[PBEsol on HSE06 geometries] alpha-GaN, substitutional Si impurity at the Ga site next to a substitutional Fe impurity at the Ga site, charge +1, spin 5/2, about C1 symmetry, nucleus: Ga with 4 N at 1.95 Å, 3.2 Å from the atom with the most spin: quadrupole coupling eQVzz/h of ⁶⁹Ga = -2.18 MHz, net spin on the atom (in its Voronoi cell) = 0.015 electrons